CoSi2 (Fm-3m), interstitial Be
functional: PBEsol on r²SCAN geometries
remark: not checked against measurements
solution energy of Be relative to bulk Be: 0.54 eV